bare ruthenium (0001) substrate, band of the up-and-down vibration of H bonded to three Ru (one mode per cell) at the reacting site after the step NMe2* → MeN=CH2* + H* (earlier: NMe2 is adsorbed alone), cell area 1.0 nm²; GGA-PBEsol (remark: such values missed their lab check in r2SCAN+rVV10; the product may have lower forms); harmonic frequency 1188 1/cm
monoclinic hafnium dioxide, yttrium-for-hafnium substitution next to an indium-for-hafnium substitution (Y_{Hf}–In_{Hf}), charge -1, spin 1/2, about C1 symmetry, nucleus: In with 7 O at 2.08 to 2.50 Å, part of the defect, 2.5 Å from the atom with the most spin; HSE06 (remark: this charge is never the stable one; the isotropic part lacks core polarization); Fermi contact hyperfine parameter a of ¹¹⁵In -117 MHz; ¹¹⁵In dipolar hyperfine coupling T (A∥ = A_iso + 2T) 2.02 MHz